Simulation summary

RaCuO2 (space group #123) / r2SCAN+U / ρ 8.26 g cm⁻³
CsK2SnBS5 (space group #2) / r2SCAN+rVV10 / ρ 2.96 g cm⁻³ / energy relative to competing phases 17 meV atom⁻¹ / cohesive energy Ec 3.85 eV/atom
Li2HfTeO6 (space group #148) / r²SCAN / ρ 6.45 g cm⁻³ / cohesive energy Ec 5.21 eV/atom
CaMgS2 (space group #59) / r²SCAN / ρ 2.62 g cm⁻³ / energy relative to competing phases 35 meV atom⁻¹ / cohesive energy Ec 4.46 eV/atom
ScGe4Te2 (space group #166) / r²SCAN / ρ 5.20 g cm⁻³ / energy relative to competing phases 45 meV atom⁻¹ / cohesive energy Ec 3.92 eV/atom / N(EF) 0.10 per eV per atom
Cd4Te3S (space group #121) / r²SCAN / ρ 5.51 g cm⁻³ / energy relative to competing phases 19 meV atom⁻¹ / cohesive energy Ec 2.36 eV/atom
MgMo2O4 (space group #227) / r2SCAN+U / ρ 5.49 g cm⁻³ / energy relative to competing phases -4 meV atom⁻¹
Gd7TiTa8O32 (space group #5) / r²SCAN / ρ 8.57 g cm⁻³ / energy relative to competing phases 19 meV atom⁻¹ / cohesive energy Ec 7.35 eV/atom
Pb2InTe2Br (space group Cmcm) / r2SCAN+rVV10 / ρ 7.25 g cm⁻³ / cohesive energy Ec 3.08 eV/atom
RbTh2P3 (space group P-3m1) / r2SCAN+rVV10 / ρ 6.03 g cm⁻³ / energy relative to competing phases 7 meV atom⁻¹ / cohesive energy Ec 5.36 eV/atom
ThAsS (space group #129) / r²SCAN / ρ 8.31 g cm⁻³ / energy relative to competing phases 29 meV atom⁻¹ / cohesive energy Ec 5.68 eV/atom / N(EF) 0.34 per eV per atom
Nb2O3(SO4)2 (space group #155) / r2SCAN+rVV10 / ρ 3.65 g cm⁻³ / energy relative to competing phases -30 meV atom⁻¹ / cohesive energy Ec 5.50 eV/atom [measured: Nb2O3(SO4)2 (phase not stated): density 3.148 g/cm³ (single crystal)]
VO(AsO4) (space group #9) / r2SCAN+rVV10 / ρ 4.03 g cm⁻³ / energy relative to competing phases -20 meV atom⁻¹ / cohesive energy Ec 5.08 eV/atom
Hf5Ge4 (space group #62) / r²SCAN / ρ 11.74 g cm⁻³ / energy relative to competing phases -35 meV atom⁻¹ / cohesive energy Ec 6.02 eV/atom / N(EF) 0.36 per eV per atom
SrSb(HTeO6)(OH)F (space group #14) / r²SCAN / ρ 4.85 g cm⁻³ / energy relative to competing phases 26 meV atom⁻¹ / cohesive energy Ec 4.18 eV/atom
IrSbTe (space group #198) / r2SCAN+rVV10 / ρ 11.03 g cm⁻³ / energy relative to competing phases -99 meV atom⁻¹ / cohesive energy Ec 4.74 eV/atom [measured: density 11.2 g/cm³ (pyrite type, 298 K, ordered, X-ray density)]
L21 Fe2TaGa / r²SCAN / ρ 11.30 g cm⁻³ / energy relative to competing phases 56 meV atom⁻¹ / cohesive energy Ec 5.18 eV/atom / N(EF) 0.40 per eV per atom
orthorhombic Zr3N4 / r²SCAN / ρ 6.62 g cm⁻³ / energy relative to competing phases 70 meV atom⁻¹ / cohesive energy Ec 6.91 eV/atom [measured: Zr3N4 (phase not stated): density 5.9 g/cm³]
Ba3Sc2Cu6Cd2O5 (space group Pmm2) / r²SCAN / ρ 6.36 g cm⁻³ / energy relative to competing phases 77 meV atom⁻¹ / cohesive energy Ec 4.69 eV/atom / N(EF) 0.24 per eV per atom
Zr5Te6 (space group #194) / r2SCAN+rVV10 / ρ 7.18 g cm⁻³ / energy relative to competing phases 38 meV atom⁻¹ / cohesive energy Ec 5.12 eV/atom / N(EF) 0.29 per eV per atom
GeO(SO4) (space group #15) / r²SCAN / ρ 3.95 g cm⁻³ / energy relative to competing phases 26 meV atom⁻¹ / cohesive energy Ec 4.46 eV/atom
Pt5SnSi (space group #123) / r²SCAN / ρ 16.72 g cm⁻³ / energy relative to competing phases -13 meV atom⁻¹ / cohesive energy Ec 5.76 eV/atom / N(EF) 0.14 per eV per atom
IrPt3Si2 (space group P-4m2) / r²SCAN / ρ 15.24 g cm⁻³ / energy relative to competing phases -35 meV atom⁻¹ / cohesive energy Ec 6.37 eV/atom / N(EF) 0.14 per eV per atom
Cs16TlAg8Bi7Cl48 (space group Fm-3m) / HSEsol / ρ 4.33 g cm⁻³ / energy relative to competing phases -1 meV atom⁻¹